| crystal | space group | system | functional | remark | substitutional energy [eV] |
|---|---|---|---|---|---|
| HfZr2PtTe8 | P3m1 | Se substituting for Te (site 3 of 8), 1 in 32 | r2SCAN+D3(BJ) | - | -0.7 |
| BaBiMg₂Sb | P3m1, #156 | Sn substituting for Sb, site fraction 1/9 | PBEsol+D3(BJ) | doubtful: it includes the strain energy of another functional's geometry | 1.3 |
| InN₃ScY | C2, #5 | Cd substituting for In (site 1 of 2), site fraction 1/6 | DFT-LDA | doubtful: it includes the strain energy of another functional's geometry | 1.6 |
| ZrTi2PtSi4 | Pm | Ag substituting for Pt, 1 in 4 | r2SCAN+rVV10 | doubtful: it includes the strain energy of another functional's geometry | 1.4 |
| CCrGaTa | P6̄m2, #187 | W substituting for Ta, site fraction 1/8 | r²SCAN | - | 1.0 |
| BaCa₂In₂Mg₂ | R3̄m, #166 | Pb substituting for In, site fraction 1/8 | r²SCAN | - | -0.5 |
| B2 InY | - | Hf substituting for Y, site fraction 1/16 | r²SCAN | - | 1.5 |
| LaAlO₃ (lanthanum aluminate) | Imma, #74 | In substituting for Al, site fraction 1/12 | HSE | - | 5.5 |
| Ni3Ti-type Pt₃Ti | - | La substituting for Ti (site 2 of 2), site fraction 1/8 | r²SCAN | - | 0.9 |
| AgBaPdSb₂ | Cmme, #67 | Ge substituting for Sb (4-fold site), site fraction 1/12 | r²SCAN | - | 0.5 |
| PtRu | C2/m, #12 | Pd substituting for Pt, site fraction 1/18 | SevenNet-0 (machine-learned potential) | - | 0.0 |
| S₂Sc₄Zn | P2₁/m, #11 | Cl substituting for S, site fraction 1/8 | HSE | doubtful: it includes the strain energy of another functional's geometry | 1.7 |
| epsilon-titanium monoxide | - | Nb substituting for Ti (3-fold site), site fraction 1/18 | r²SCAN | - | 1.7 |
| AuCu₃In | C2/c, #15 | Ag substituting for In, site fraction 1/6 | HSE | doubtful: it includes the strain energy of another functional's geometry | 0.5 |
| CaCuSn | P4/nmm, #129 | Co substituting for Cu, site fraction 1/8 | r²SCAN | - | 0.4 |
| Ga7P4Sb3 | Cm | As substituting for Sb (site 1 of 3), 1 in 9 | r2SCAN+rVV10+SOC | doubtful: it includes the strain energy of another functional's geometry | -0.8 |
| Sc2S3 | Fddd | Se substituting for S (site 2 of 2), 1 in 24 | HSE | doubtful: it includes the strain energy of another functional's geometry | 0.3 |
| InNiO3 | R3c | Co substituting for Ni, 1 in 8 | vdW-DF2 | doubtful: it includes the strain energy of another functional's geometry | -0.5 |
| Ti2Ni-type Hf₂Rh | - | Ti substituting for Hf (6-fold site), site fraction 1/16 | HSE | - | 0.1 |
| Al₂Co₄NiPt | C2/m, #12 | Zn substituting for Al, site fraction 1/8 | MACE-MPA-0 (machine-learned potential) | - | 1.1 |
| Zr₂Si (dizirconium silicide) | I4/mcm, #140 | Rh substituting for Zr, site fraction 1/16 | r2SCAN+SOC | - | 0.9 |
| AsClCo₂O₄ | P2₁/m, #11 | Si substituting for As, site fraction 1/4 | vdW-DF-cx | doubtful: it includes the strain energy of another functional's geometry | -4.8 |
| Mo6SnSe8 | R-3 | Sb substituting for Sn, 1 in 4 | GGA-PBEsol | - | 0.8 |
| LaS₃Yb | Cmcm, #63 | Ca substituting for La, site fraction 1/6 | GGA-PBEsol | - | 1.7 |